rev-vdW-DF2 gives a neutral germanium-on-sulfur antisite defect in Ge₄STe₃ [#8] (32-site supercell, all Δμ = 0 relative to the elemental phases) (remark: doubtful: it includes the strain energy of another functional's geometry) a formation energy of 1.69 eV.
revPBE gives a Co₂MoTiSi₂(100) slab [#31] (3.6 Å thick film) a density of states within about 0.2 eV of the Fermi level of 1.216 states/eV per atom.
WC predicts that Fe₂GeSi [#187] has a calculated band gap of 0.00 eV.
PBE0@PBE gives a sheet of Ga4TeSe3 [Cm] (2 layers) an electron affinity of 3.25 eV.
PBE+D3(BJ) gives TiZrN₂Cl₂ [#25] a lattice constant a of 3.394 Å, a lattice constant b of 4.023 Å, a lattice constant c of 7.947 Å, a density of 3.642 g/cm³, a mean distance to the nearest neighbour of 2.208 Å and a mean distance from Ti to its 4 nearest neighbours of 2.034 Å.
PET-OMat-S (machine-learned potential) predicts that bismuth at the niobium position in NbHfCN [#160] (sublattice concentration 1/7) has a substitution energy of 5.81 eV.
MACE-MPA-0 (machine-learned potential) gives a two-dimensional (2D) nanosheet of Cu₄S₃O (remark: doubtful: the cell and its end members may not have kept one structure) an energy of mixing from CuO and CuS as such sheets of 37.60 meV/atom.
PET-OMAD-S (machine-learned potential) gives carbon at the nitrogen position (next to 1 Ti and 5 Zr) in TiZr₃N₄ [#123] (sublattice concentration 1/16) a substitution energy of 1.80 eV.